* Na3H2I [Immm]: HSE06 computed band gap 4.62 eV
* SnSb2Te4 [R-3m]: HSE06 computed band gap 0.46 eV
* Zr2BiSb2 [P4/mbm]: r2SCAN computed band gap 0.00 eV
* LiCa2Ge3 [Pnnm]: r2SCAN computed band gap 0.00 eV
* Ag6GeO4(SO4) [I41/amd]: HSE06 computed band gap 0.78 eV
* RbCdAuS2 [P2/c]: HSE06 computed band gap 2.96 eV [measured: RbCdAuS2 (orthorhombic): band gap 2.81 eV]
* C6H18N16O6 [P-1]: HSE06 computed band gap 2.86 eV
* Y6AgSi2S14 [P1]: HSE06 computed band gap 0.75 eV
* Cs2LiRhH6 [P-3m1]: HSE06 computed band gap 4.63 eV
* Y3As2P [P-3m1]: HSE06 computed band gap 0.00 eV
* CsGd(SO4)2 [P-3]: HSE06 computed band gap 7.39 eV
* PdGeTeO6 [P-31c]: HSE06 computed band gap 3.38 eV
* KLiSnAs2 [C2/m]: HSE06 computed band gap 0.60 eV
* AcBS3 [Pna21]: HSE06 computed band gap 3.74 eV
* Ti2GeSi3 [C2221]: r2SCAN computed band gap 0.00 eV
* RbP7 [Pbcm]: HSE06 computed band gap 1.90 eV